When monoclinic Zn2ScPd2 (space group C2/m, #12) is calculated with DFT (PBEsol), the ⟨dNN⟩ (Zn site, 14-fold coordination) is 2.937 Å.